Computed values

Within r²SCAN, the Al(Hf)–Si(Hf) pair in monoclinic HfO2 (P2_1/c, No. 14) (remark: some electrons of Al_Hf–Si_Hf(-3) may be the host's own; some electrons of Si_Hf(-2) may be the host's own) is found to have a binding energy E_b for Al(Hf)^-1 + Si(Hf)^-2 -> (Al(Hf)-Si(Hf))^-3 (> 0 is attractive) of 0.05 eV.